Compound & Space group & Method & Bulk modulus K [GPa] \\
\hline
intermetallic Pt$_{3}$Cu$_{4}$Al & R3m, no. 160 & PBEsol & 196 \\
FeCoPt6Ni6 & Cm & EAM (force field) & 189 \\
In$_{3}$AlGa$_{3}$P$_{2}$As$_{5}$ & Cm, no. 8 & PBEsol & 66 \\
Zn$_{2}$C$_{2}$P$_{3}$N & Cc, no. 9 & PET-OMAD-S (machine-learned potential) & 30 \\
intermetallic Ca$_{2}$Pd$_{2}$Cu & Immm, no. 71 & PET-OMAD-S (machine-learned potential) & 74 \\
ordered K$_{2.5}$Li$_{0.5}$Sb & R$\bar{3}$m, no. 166 & r2SCAN & 14 \\
intermetallic Mn$_{2}$IrPtSn$_{2}$ & P$\bar{4}$m2, no. 115 & PBEsol & 123 \\
W6Mo3Cr3C7N5 & P1 & PET-OMat-S (machine-learned potential) & 352 \\
intermetallic Ta$_{2}$Co$_{3}$Cu$_{3}$ & Cm, no. 8 & PBEsol & 229 \\
V5MoMn4 & P4/mmm & PET-OMat-S (machine-learned potential) & 217 \\
BaCuCrS3 & P21/m & SevenNet-0 (machine-learned potential) & 49 \\
Ga$_{4}$BAs$_{3}$Sb$_{2}$ & R3m, no. 160 & PBEsol & 69 \\
RbPtO$_{6}$I & P312, no. 149 & MACE-MPA-0 (machine-learned potential) & 44 \\
rubidium yttrium indium iodide RbYIn$_{2}$I$_{6}$ & R3, no. 146 & PBEsol & 12 \\
intermetallic Ru$_{2}$AgCu$_{3}$ & Amm2, no. 38 & r2SCAN & 187 \\
Cr$_{8}$B$_{3}$C & P422, no. 89 & SevenNet-l3i5 (machine-learned potential) & 287 \\